Calculations on HfO6Pd2 (P-31m, no. 162) with PBEsol+DMFT yield a largest screened d-shell local moment in the paramagnetic phase of 0.000 Bohr magnetons and a largest unscreened (instantaneous) d-shell local moment of 1.095 Bohr magnetons.

Calculations on GaNiTa (P-62m, no. 189) (+2% equibiaxial strain in (0001), other strain components zero) with DFT (PBEsol) yield a theoretical VBM–CBM gap of 0.00 eV.

Calculations on Au2Pb (Fd-3m) (-1% biaxial strain in the (001) plane) with DFT (LDA) (remark: without LO-TO splitting) yield a highest-frequency Γ mode without LO–TO splitting of 224 cm⁻¹.

Calculations on Al6CoCu3 (P3m1, no. 156) (under uniaxial strain of -0.5% in the [1-100] direction) with MACE-MPA-0 (machine-learned potential) yield a cell volume per atom of 14.4 A^3/atom.

With AM05, we obtain for Ta2Re (I4/mmm) an average DOS within approximately ±0.2 eV of the Fermi level of 0.353 states/eV per atom and a Fermi-surface average of vF of 7.487 10⁵ m/s.

With DFT (PBEsol), we obtain for Co2CuNi (P21/m, no. 11) (under uniaxial strain of -3% in the [100] direction) a largest Co–ligand distance in the first coordination shell of 2.502 angstrom and an average transverse strain of 1.011 %.

With PET-OMat-S (machine-learned potential), we obtain for AgCl6Cs2Rh (Fm-3m, no. 225) a heat of formation of -1.33 eV/atom.

With HISS+SOC, we obtain for Ti3TaZn2C2 (P3m1) a theoretical VBM–CBM gap of 0.00 eV.

With PET-OMat-S (machine-learned potential), we obtain for Co2Ni2Ru (C2/m, no. 12) a heat of formation of 0.10 eV/atom.

With PET-OMat-S+D3(BJ) (machine-learned potential), we obtain for C4H9NO4Se (Pc, no. 7) ((001)-plane biaxial strain: +0.8%) an E_strained − E_unstrained of 0.091 meV per atom and a mean in-plane normal stress in the tension-positive convention of 0.192 GPa.

Calculations on BeCdHgSe3 (P3m1, no. 156) ((0001)-plane biaxial strain: +1%) with PET-OMat-S (machine-learned potential) yield an E_strained − E_unstrained of 1.228 meV per atom and a mean in-plane normal stress in the tension-positive convention of 0.747 GPa.

Calculations on Ti3HfMn4 (Fmmm) with SevenNet-0 (machine-learned potential) yield a heat of formation of -0.28 eV/atom.